Simulation summary

BaPb2Zr2TiO9 [P3m1, #156] | r²SCAN (remark: doubtful: it includes the strain energy of another functional's geometry) | formation energy: -3.0 eV/atom
niobium titanium oxide NbTiO4 [P4/mmm, #123] | PBEsol | lattice constant a: 3.445 Å | lattice constant c: 4.869 Å | density: 5.883 g/cm³ | mean distance to the nearest neighbour: 2.108 Å | mean distance from Ti to its 8 nearest neighbours: 2.107 Å